{"formula": "A-lanthana", "case": "Cu incorporated on the La sublattice, charge -1, spin 1/2, about Cs symmetry, nucleus: La with 7 O at 2.33 to 2.95 Å, 4.01 Å from the atom with the most spin", "xc": "HSE06", "remark": "hardly checked against measurements for such a metal; the isotropic part lacks core polarization", "isotropic ¹³⁹La hyperfine coupling a [MHz]": 5.46, "axial ¹³⁹La hyperfine coupling b (A∥ = a + 2b) [MHz]": 1.78}
{"formula": "sapphire (aluminum oxide)", "case": "Ge–La complex (Ge_Al–La_Al), charge 0, spin 1/2, about C1 symmetry, nucleus: La with 9 O at 2.14 to 2.88 Å, part of the defect, 3.31 Å from the atom with the most spin", "xc": "PBEsol on HSE06 geometries", "remark": "this charge is never the stable one; the isotropic part lacks core polarization", "isotropic ¹³⁹La hyperfine coupling a [MHz]": 0.28, "axial ¹³⁹La hyperfine coupling b (A∥ = a + 2b) [MHz]": 0.38}